Calculated properties

r2SCAN+SOC run on PtCu3Al (space group R3m), neutral Pt-on-Cu antisite (PtCu) (next to 3 Al, 6 Cu and 3 Pt), relative to the pure elements, supercell of 35 atoms (remark: doubtful: it includes the strain energy of another functional's geometry) finished: formation energy = -0.97 eV
PET-MAD-S 1.6 (machine-learned potential) run on Sr3Ag8Sn (space group Cm), neutral Ag vacancy (VAg) (site 1 of 4), relative to the pure elements, supercell of 36 atoms finished: formation energy = 0.32 eV
PBEsol run on RhAu2Zn3 (space group P4/mmm), neutral Au-on-Rh antisite (AuRh), relative to the pure elements, supercell of 24 atoms finished: formation energy = 0.54 eV
r2SCAN+D3(BJ)-ATM run on HgZn2S2Te (space group P3m1), neutral Hg vacancy (VHg), relative to the pure elements, supercell of 24 atoms (remark: doubtful) finished: formation energy = 1.85 eV
PBEsol run on Sr2Cu4AlGe3 (space group P-4m2), neutral Cu vacancy (site 2 of 3), 30-atom cell, from the pure elements finished: formation energy = 1.11 eV
r2SCAN run on Co5NiSe8 (space group I-4m2), neutral O at an interstitial site (O_{i}), relative to the pure elements, supercell of 28 atoms finished: formation energy = 0.06 eV
r2SCAN run on HfTa5C6 (space group P4/mmm), neutral Hf-on-Ta antisite (HfTa) (site 2 of 3), relative to the pure elements, supercell of 48 atoms (remark: doubtful) finished: formation energy = -0.92 eV
N12 run on MgHfNi4 (space group F-43m), neutral H interstitial, 24-atom cell, from the pure elements (remark: doubtful: it includes the strain energy of another functional's geometry) finished: formation energy = 0.38 eV